Simulation summary

Zr3Zn2 [P42/mnm] / r²SCAN / electrons per atom (filled shells, Zr 4d): 3.3 / band centre from the Fermi level (filled shells, Zr 4d): -1.24 eV / electrons per atom (filled shells, Zn 3d): 9.9 / band centre from the Fermi level (filled shells, Zn 3d): -7.09 eV
Li3Lu(BO3)2 [P21/c] / r²SCAN / electrons per atom (filled shells, O 2p): 5.0 / band centre from the valence band top (filled shells, O 2p): -2.63 eV
orthorhombic Pt2Pd10La [#69] / r²SCAN / electrons per atom (filled shells, La 5d): 1.8 / band centre from the Fermi level (filled shells, La 5d): -2.83 eV / electrons per atom (filled shells, La 4f): 0.2 / band centre from the Fermi level (filled shells, La 4f): -1.94 eV / electrons per atom (filled shells, Pd 4d): 9.3 / band centre from the Fermi level (filled shells, Pd 4d): -2.45 eV
tetragonal Ag3La2Sr [#123] / r²SCAN / electrons per atom (filled shells, La 5d): 2.4 / band centre from the Fermi level (filled shells, La 5d): -1.69 eV / electrons per atom (filled shells, La 4f): 0.1 / band centre from the Fermi level (filled shells, La 4f): -1.58 eV / electrons per atom (filled shells, Ag 4d): 9.8 / band centre from the Fermi level (filled shells, Ag 4d): -4.99 eV